First-principles data

Crystal & Symmetry & Case & Functional & Remark & Result \\
\hline
molybdenum monoboride (MoB) & I41/amd, tetragonal & (100) facet, 7.8 Å slab & HSE12s & - & vacuum work function 4.31 eV \\
Hf4Co7Ge6 & Im-3m, cubic & Sb dopant on a Co site (Sb_Co) (6-fold site), 1 in every 14 substituted & HLE17 & - & density of electronic states g(E) within roughly 0.4 eV on either side of the Fermi level 0.757 states/eV per atom \\
SrOs2O6 & P-31m, trigonal & - & PBEsol & - & V/N 13.9 Å^3/atom \\
InGaAl3Sb5 & R3m & (11-20) surface, 4.4 Å film & SCAN+rVV10 & - & ionization potential (IP) 5.18 eV \\
Ta3NbCo2Si4 & C2, monoclinic & - & r2SCAN & - & formation energy per atom -0.65 eV per atom \\
Ba2Au4ZnGa3 & C222, orthorhombic & Al dopant on a Ga site (Al_Ga) (4-fold site), 1 in every 9 substituted & PBEsol & - & energy of substitution -0.02 eV \\
6R-tantalum disulphide & - & Te dopant on a S site (Te_S) (site 1 of 4), 1 in every 16 substituted & rVV10 & doubtful: the cells may differ in a second way, such as a distortion that only some of them made, so their differences needn't come from the stated change & energy of substitution 1.44 eV \\
triclinic cupric tungstate & P-1, triclinic & Cr dopant on a W site (Cr_W), 1 in every 4 substituted & r2SCAN & not the ground state & a-axis lattice constant 4.679 Å; lattice parameter b 4.834 Å; c lattice constant 5.804 Å; avg. dopant–NN distance (6 neighbors) 1.888 Å; change in average atomic volume -2.714 % \\
MoGaO3 & C2/c, monoclinic & (001) facet, 7.8 Å slab & r2SCAN & not the ground state; doubtful & electron affinity χ 3.49 eV \\
MgFeIr2 & Fm-3m, cubic & (110) facet, 6.4 Å slab & r2SCAN & doubtful & orbital magnetic moment μL of the most magnetic species 0.101 μB \\
barium hydride nitride (Ba2NH) & P-3m1, trigonal & (11-20) facet, 9.6 Å slab & r2SCAN & - & surface energy 0.61 J m-2 \\
Ta6CoC3S6 & C2/m & neutral S vacancy (site 2 of 2), 32-atom cell & PBEsol & - & density of electronic states g(E) within roughly 0.4 eV on either side of the Fermi level 0.353 states/eV per atom; spin polarisation near the Fermi level -2.38 %; net spin magnetisation per cell 1.465 μB; maximum local spin moment 1.259 μB \\
RuIrCo3 & Imm2, orthorhombic & (010) facet, 5.3 Å slab & HISS & doubtful: it includes the strain energy of another functional's geometry & surface energy 1.38 J m-2 \\
Ga4NPAs2 & Pmm2, orthorhombic & Si dopant on a P site (Si_P), 1 in every 4 substituted & MACE-MPA-0 (machine-learned potential) & - & energy of substitution 1.34 eV \\
TaAlSi & P3212, trigonal & (0001) facet, 11.2 Å slab & WC & - & vacuum work function 4.17 eV \\
Y2NBr3 & C2/m, monoclinic & - & SevenNet-l3i5+D3(BJ) (machine-learned potential) & - & V/N 25.5 Å^3/atom \\